Simulation summary

GGA-PBEsol predicts that BaInAu2Zn intermetallic (I-4m2) has a lowest optical phonon at the zone centre (negative if imaginary) of 48.79 cm⁻¹, a resistivity from phonons at 300 K (in the basal plane) of 22.23 μΩ cm, a resistivity from phonons at 300 K (along c) of 43.64 μΩ cm, an electron-phonon coupling constant λ of 0.594 and an electrons' mean free path at 300 K of 5.541 nm. GGA-PBEsol gives Mg2Mn5STe6 (R3m) (on the lattice of Mg2Zn5STe6) a lowest optical phonon at the zone centre (negative if imaginary) of 12.87 cm⁻¹. SOGGA gives the potassium tin hafnium selenide K2SnHfSe4 (P2/m) a lowest optical phonon at the zone centre (negative if imaginary) of 55.06 cm⁻¹. PET-OMAD-S (machine-learned potential) gives Ca2SeH2 (I4/mmm) a lowest optical phonon at the zone centre (negative if imaginary) of 98.28 cm⁻¹.